DFT results

Mo(N(CH3)2)2(NH2) adsorbed on Mo/N-terminated β-Mo2N(001) was studied in r2SCAN+rVV10//rev-vdW-DF2 (remark: the same calculation in rev-vdW-DF2 missed its lab check), where its formation energy (against Mo(s), CH4(g), NH3(g) and H2(g)) equals 1.53 eV.

Within r2SCAN+rVV10//rev-vdW-DF2, the reaction Al(N(CH3)2)2Cl* → Al(N(CH3)2)Cl* + N(CH3)2* on Al/Ir-terminated IrAl(110) (remark: this method puts whole depositions too far uphill) is found to have a reaction energy (each species adsorbed separately) of -0.02 eV.

Within PBE0-D3(BJ), the gas-phase reaction HfCl(OMe)3 → Hf(OMe)3 + Cl (remark: not checked against measurements) is found to have a bond dissociation enthalpy at 298 K of 512.4 kJ/mol and a reaction entropy at 298 K and 1 bar of 171 J/(mol K).

gaseous MoO2ClBr (name: bromochlorodioxomolybdenum) was studied in ωB97M-V//ωB97X-D3(BJ), where its Br 4p share of the orbital emptied by vertical ionization equals 89 %, its O 2p share of the orbital emptied by vertical ionization equals 10 % and its root-mean-square radius of the orbital emptied by vertical ionization equals 1.6 Å.

Al-substituted rutile TiO₂ with interstitial hydrogen (8-f.u. supercell, 1 Al_Ti, 1 H_i) (lowest arrangement found, (110) film at 0% biaxial strain, space group P1, the ideal rutile cell's axes a ≤ b, single domain at 0 K and fixed strain) was studied in LDA (remark: the same calculation in r2SCAN+rVV10 missed its lab check; the cell is polar, so this may be a frozen ferroelectric's response; undoped rutile TiO2 comes out much too soft), where its mean static permittivity equals 118, its static permittivity normal to the film equals 155, its static permittivity along a equals 100, its static permittivity along b equals 131 and its static permittivity along c equals 123.

Within r2SCAN + T-matrix and Boltzmann transport, the carbon interstitial in cubic boron arsenide (charge +1, 1 unpaired electron, no free-carrier scattering, 1e20 defects/cm³) (remark: this method missed its lab check on dopants that give free carriers; leaves out scattering by the defect's spin or reorientation) is found to have a reduction of the lattice thermal conductivity at 300 K of 89 % and an added thermal resistivity at 300 K of 5.6 m K/kW.

HfCp2Me2 adsorbed on bare Cu(111) (coverage 1.14 per nm², intact) was studied in vdW-DF2 (remark: the same calculation in r2SCAN+rVV10 missed its lab check), where its adsorption energy (negative if bound) equals -0.60 eV.

Within transition-state theory on optB88-vdW//r2SCAN+rVV10, the reaction [C5H6O2]H* + TiCl4 → [C5H6O2]TiCl3* + HCl at a full inhibitor layer of acetylacetone (enol) (bound by Hacac → C5H7O2* + ½ H2; 2.5 per nm²) on bare (0001) face of ruthenium (1.57 nm² cell, gas at 10 Pa) (remark: not checked against measurements; from a constrained structure, not a true saddle; the top may be a constrained point on the way into the layer; with estimated vibrations) is found to have a log10 of the net rate per site in s⁻¹, ignoring competing reactions (150 °C) of 3.4, a log10 of the net rate per site in s⁻¹, ignoring competing reactions (250 °C) of 3.2 and a log10 of the net rate per site in s⁻¹, ignoring competing reactions (350 °C) of 3.0.